Computed values

1. amorphous indium gallium oxide with an atomic In:Ga ratio of 1:2, O atom (bonded to 2 In and 1 Ga; 3.99 Å from the defect) at interstitial H (charge +1; as a hydroxyl; nearest metals Ga at 2.3 Å, Ga at 2.7 Å, In at 2.7 Å, Ga at 2.8 Å and Ga at 2.9 Å): DFT-r2SCAN (remark: such values missed their lab check; a learned potential made the glass; includes a lasting rearrangement of the glass) C_Q (e²qQ/h) of ¹⁷O 4.61 MHz, EFG asymmetry parameter η 0.13
2. amorphous indium gallium oxide with an atomic In:Ga ratio of 1:1, O atom (bonded to 1 In and 2 Ga at 1.84 to 2.15 Å), non-defective cell, melt-quench realization 7: LAK on r2SCAN geometries (remark: such values missed their lab check; a learned potential made the glass) C_Q (e²qQ/h) of ¹⁷O 4.84 MHz
3. non-crystalline In–Ga–Zn oxide with [In]:[Ga]:[Zn] = 5:1:3, O atom (bonded to 3 In and 1 Zn at 2.00 to 2.27 Å), non-defective cell, melt-quench realization 6: LAK on r2SCAN geometries (remark: such values missed their lab check; a learned potential made the glass) C_Q (e²qQ/h) of ¹⁷O -2.07 MHz
4. amorphous indium gallium oxide with an atomic In:Ga ratio of 2:1, O atom (bonded to 2 In and 1 Ga; 3.79 Å from the defect) at interstitial H (charge +1; as a hydroxyl; nearest metals In at 2.5 Å, In at 2.7 Å, In at 2.7 Å, In at 2.8 Å and In at 2.9 Å): LAK on r2SCAN geometries (remark: such values missed their lab check; a learned potential made the glass) C_Q (e²qQ/h) of ¹⁷O 5.08 MHz
5. non-crystalline In–Ga–Zn oxide with [In]:[Ga]:[Zn] = 1:2:1, O atom (bonded to 1 In and 2 Ga at 1.86 to 2.25 Å), non-defective cell, melt-quench realization 7: LAK on r2SCAN geometries (remark: such values missed their lab check; a learned potential made the glass) C_Q (e²qQ/h) of ¹⁷O 5.32 MHz
6. amorphous gallium zinc oxide with an atomic Ga:Zn ratio of 1:5, O atom (bonded to 4 Zn; 3.14 Å from the defect) at an O vacancy (charge 0; the missing O was bonded to 1 Ga and 2 Zn; nearest metals Zn at 1.6 Å, Zn at 1.6 Å, Ga at 2.4 Å, Zn at 2.7 Å and Zn at 2.8 Å): HSE06 on r2SCAN geometries (remark: such values missed their lab check; a learned potential made the glass) C_Q (e²qQ/h) of ¹⁷O -2.40 MHz
7. amorphous In-Ga-Zn oxide (In:Ga:Zn = 2:1:2), O atom (bonded to 1 In, 1 Ga and 2 Zn at 1.97 to 2.16 Å), defect-free, quenched sample 6: LAK on r2SCAN geometries (remark: such values missed their lab check; a learned potential made the glass) C_Q (e²qQ/h) of ¹⁷O 2.72 MHz
8. amorphous indium zinc oxide with an atomic In:Zn ratio of 1:2, O atom (bonded to 2 In and 1 Zn at 1.96 to 2.06 Å), non-defective cell, melt-quench realization 5: r2SCAN with semicore states (remark: such values missed their lab check; a learned potential made the glass) C_Q (e²qQ/h) of ¹⁷O 4.26 MHz
9. amorphous indium zinc oxide with an atomic In:Zn ratio of 1:5, O atom (neighbours Zn at 1.94 Å (which has 4 O), Zn at 1.95 Å (4 O), Zn at 2.02 Å (4 O), In at 2.23 Å (6 O); 3.99 Å from the defect) at an O vacancy (charge 0; the missing O was bonded to 2 In and 2 Zn; nearest metals In at 1.2 Å, Zn at 2.0 Å, In at 2.5 Å, Zn at 2.7 Å and Zn at 3.6 Å): DFT-r2SCAN (remark: such values missed their lab check; a learned potential made the glass) C_Q (e²qQ/h) of ¹⁷O 2.26 MHz, EFG asymmetry parameter η 0.49
10. non-crystalline In–Ga–Zn oxide with [In]:[Ga]:[Zn] = 1:4:1, O atom (of a hydroxyl; neighbours Ga at 1.97 Å (which has 5 O), Ga at 2.08 Å (5 O), Ga at 2.11 Å (5 O); H at 0.990 Å; 0.99 Å from the defect) at interstitial H (charge -1; as a hydroxyl; nearest metals Ga at 2.3 Å, Ga at 2.5 Å, Ga at 2.5 Å, Ga at 2.6 Å and Ga at 2.7 Å): DFT-r2SCAN (remark: such values missed their lab check; a learned potential made the glass; it may ionize in a larger cell; metals trap two of the electrons, and in HSE06 such forms are almost never as stable as charge +1) C_Q (e²qQ/h) of ¹⁷O -4.29 MHz, EFG asymmetry parameter η 0.87
11. amorphous gallium zinc oxide with an atomic Ga:Zn ratio of 2:1, O atom (bonded to 2 Ga and 1 Zn; 2.64 Å from the defect) at an O vacancy (charge +2; the missing O was bonded to 2 Ga and 1 Zn; nearest metals Zn at 2.4 Å, Ga at 2.5 Å, Ga at 2.8 Å, Ga at 2.9 Å and Zn at 3.3 Å): HSE06 on r2SCAN geometries (remark: such values missed their lab check; a learned potential made the glass; the sign means little, as η is near 1) C_Q (e²qQ/h) of ¹⁷O 5.01 MHz
12. non-crystalline In–Ga–Zn oxide with [In]:[Ga]:[Zn] = 1:1:4, O atom (bonded to 1 In and 3 Zn; 3.05 Å from the defect) at an O vacancy holding two H (charge +2; as one H on metal and a hydroxyl; the missing O was bonded to 1 In, 1 Ga and 2 Zn; nearest metals Ga at 1.9 Å, Zn at 2.0 Å, In at 2.6 Å, Ga at 3.3 Å and Zn at 3.5 Å): HSE06 on r2SCAN geometries (remark: such values missed their lab check; a learned potential made the glass; the structure isn't a minimum in HSE06) C_Q (e²qQ/h) of ¹⁷O 3.22 MHz
13. amorphous In-Ga-Zn oxide (In:Ga:Zn = 3:2:1), O atom (bonded to 2 In, 1 Ga and 1 Zn; 3.35 Å from the defect) at interstitial H (charge +1; as a hydroxyl; nearest metals In at 2.6 Å, In at 2.6 Å, Ga at 2.6 Å, Ga at 2.7 Å and In at 3.0 Å): LAK on r2SCAN geometries (remark: such values missed their lab check; a learned potential made the glass) C_Q (e²qQ/h) of ¹⁷O 3.00 MHz
14. non-crystalline In–Ga–Zn oxide with [In]:[Ga]:[Zn] = 2:1:3, O atom (bonded to 2 In and 1 Zn; 3.01 Å from the defect) at interstitial H (charge -1; as H on metal; nearest metals Zn at 1.6 Å, In at 1.9 Å, In at 3.1 Å, In at 3.3 Å and Zn at 3.5 Å): DFT-r2SCAN (remark: such values missed their lab check; a learned potential made the glass; usually not the lowest form at this charge) C_Q (e²qQ/h) of ¹⁷O 4.71 MHz, EFG asymmetry parameter η 0.42
15. non-crystalline In–Ga–Zn oxide with [In]:[Ga]:[Zn] = 5:1:6, O atom (bonded to 2 In and 1 Zn at 1.94 to 2.24 Å), non-defective cell, melt-quench realization 7: LAK on r2SCAN geometries (remark: such values missed their lab check; a learned potential made the glass) C_Q (e²qQ/h) of ¹⁷O 2.96 MHz
16. amorphous indium zinc oxide with an atomic In:Zn ratio of 2:1, O atom (bonded to 4 In at 2.11 to 2.32 Å), non-defective cell, melt-quench realization 6: r2SCAN with semicore states (remark: such values missed their lab check; a learned potential made the glass) C_Q (e²qQ/h) of ¹⁷O 2.74 MHz